[rev-vdW-DF2] one rhodium atom incorporated substitutionally on the silicon sublattice of tetragonal MoSi2 at 4.5 Å below the Mo/Si-terminated (110) surface: height of Rh above the clean surface's top atoms = -4.52 Å, displacement of Rh from the lattice site = 0.14 Å, distance from Rh to the nearest Si = 2.49 Å, distance from Rh to the nearest Mo = 2.62 Å, Bader charge of Rh = -0.73 e, largest displacement of a host atom = 0.13 Å
[r²SCAN with HSE06 band edges] ordered Hf0.5Zr0.5O2 in Cmmm, rhenium substitutional on zirconium (Re_Zr): highest stable charge = 3 e
[PBE0-D3(BJ) on r²SCAN+rVV10 geometries] vitreous Y2O3, reaction Y-O + NH3 → Y-NH2 + H-O of one molecule with one Y-O bond, single representative site, r(Y–O) = 2.21 Å, 6 O on the attacked Y, 4 Y on the leaving O, angles to the bond 94°/106°/132° (remark: the same calculation in r2SCAN+rVV10 missed its lab check on reaction energies; a learned potential made the glass; other bonds change too; the search is unsure in glasses with a metal; the attacked bond doesn't fully break; includes a lasting rearrangement of the glass): reaction energy (from the free gas and the empty glass, negative if favourable) = 1.38 eV
[HSE06 on r²SCAN geometries] amorphous In-Ga oxide (In:Ga = 1:5), Ga atom (bonded to 5 O at 1.83 to 2.28 Å), defect-free, quenched sample 4 (remark: such values missed their lab check; a learned potential made the glass): quadrupole coupling C_Q of ⁷¹Ga = -17.0 MHz
[DD-r²SCAN] monoclinic HfO2 in P21/c, scandium–copper defect pair (Sc_Hf–Cu_i), net magnetization 1 μB (q = -1), 0 μB (q = -2) (remark: one charge is never the lowest (negative U)): transition level above valence band (-1/-2) = 5.43 eV, transition level below conduction band (-1/-2) = 1.15 eV
[DFT (PBEsol)] wurtzite ZnO with 8.33% Be on the cation sublattice, ε = +3% (biaxial), (0001) film, Zn44Be4O48 SQS supercell, collective wurtzite-to-wurtzite inversion via the layered-hexagonal geometry (remark: not checked against measurements): switching barrier = 133.3 meV per formula unit, energy of the reversed state relative to the start, with the dopants left in place = 0.1 meV per formula unit, spontaneous polarization (half the charge switched along c) = 76.0 μC/cm²
[rev-vdW-DF2] decomposition of AlH(CH3)2* to Al(CH3)2* + H* over Al/Co-terminated CoAl(110) in the presence of coadsorbed CH2CHCH2 (3.3 nm⁻²), 0.91 nm² surface supercell (remark: this method puts whole depositions too far uphill): reaction energy (each species adsorbed separately) = -0.24 eV
[harmonic transition-state theory on optB88-vdW//rev-vdW-DF2] transformation of surface-bound Mo(NH3)Cl3 into surface-bound Mo(HCl)(NH2)Cl2 on the Mo/N-terminated (001) facet of β-phase Mo2N (remark: the same calculation in rev-vdW-DF2 missed its lab check on barriers; the barrier may be far too high, as the path may not begin at the reactant's lowest pose; only an estimate, as no saddle converged): log10 of the forward rate constant in s⁻¹ (200 °C) = -3.3, log10 of the forward rate constant in s⁻¹ (300 °C) = -0.5, log10 of the forward rate constant in s⁻¹ (400 °C) = 1.5, log10 of the backward rate constant in s⁻¹ (300 °C) = 9.5
[HSE06 at r²SCAN's lattice] wurtzite GaN in P63mc, zinc–fluorine defect pair (Zn_Ga–F_i), defect charge -1, Cs point symmetry: bond length F-Zn (at the defect) = 1.967 Å
[PBEsol on rescaled r²SCAN geometries] Ru in P63/mmc, W-N pair (W on Ru's site and interstitial N), 96-site supercell (remark: not checked against measurements): binding energy (of the most stable configuration found, positive if they attract) = 0.326 eV
[HSE06 ΔSCF on r²SCAN geometries] zinc-blende GaP in F-43m, Ta on Ga's site, charge +2, atom: Ga with 4 P at 2.35 to 2.43 Å, 3.9 Å from the defect (remark: such values missed their lab check, which had only other elements; one k-point can split like atoms by about 0.3 eV): core-level Ga 2p binding-energy shift (relative to the perfect crystal) = 0.65 eV
[optB86b-vdW] 4-layer stack of BN in Ab Ca Ab Bc stacking, atomic planes listed from the bottom, A/B/C for anions and a/b/c for cations (remark: not checked against measurements; this method probably binds layers somewhat too strongly): interlayer binding energy (per interface) = 25.34 meV/Å²
[HSE06 on r²SCAN geometries] a-In–Ga–Zn–O with cation ratio In:Ga:Zn = 1:1:4, Zn atom (bonded to 4 O at 1.95 to 2.03 Å), no defects, quench #6 (remark: such values missed their lab check; a learned potential made the glass): quadrupole coupling C_Q of ⁶⁷Zn = -6.1 MHz
[DLPNO-CCSD(T)/CBS//B3LYP-D4 plus ωB97M-V/SMD solvation with no outer waters] reaction [HfCl3(H2O)4]⁺ + Cl⁻ ⇌ [HfCl4(H2O)2] + 2 H2O in aqueous solution (remark: the same calculation in ωB97M-V/SMD missed its lab check; the method's mean absolute error on like measurements is 9.5 log units): log10 of the binding constant at 25 °C = 11.1
[DFT (r2SCAN)] La-doped Pbcn Hf0.75Zr0.25O2 (6.25 cat.% La) with compensating O vacancies on 1.56% of O sites, zero pressure, one Hf23Zr7La2O63 SQS (remark: not checked against measurements): energy relative to the polar Pca21 phase = 48.6 meV per formula unit
[DD-r²SCAN] quartz (SiO2) in P3221, sulfur–oxygen defect pair (S_O–O_i), most stable geometry for each charge state (remark: not checked against measurements): transition level above valence band (+1/0) = 4.09 eV, pressure coefficient of the transition level's height above the valence band (+1/0) = 33 meV/GPa, pressure coefficient of the transition level's depth below the conduction band (+1/0) = 96 meV/GPa